Simulation summary

[RPBE] Re diffusion along the Σ7 (21-30)[0001] symmetric tilt grain boundary in hcp Ru (remark: the same calculation in r2SCAN missed its lab check): migration barrier of the pair of substitutional Re and a vacancy on Ru sites (along [0001]) = 1.61 eV, migration barrier of the pair of substitutional Re and a vacancy on Ru sites (along [4-510]) = 2.19 eV, migration barrier of the Re interstitial or interstitialcy (along [0001]) = 1.03 eV